DFT results

r2SCAN meta-GGA predicts that Re on Hf's site in monoclinic HfO2 in P21/c (net spin 2 μB at charge -1 and 3 μB at charge -2) (remark: a lower electronic state was found; one charge is never the lowest (negative U); the spin is unsure; from an extrapolated curve; such values missed their lab check) has a lattice relaxation energy in charge state -2, starting from the relaxed structure of charge state -1 of 2.60 eV.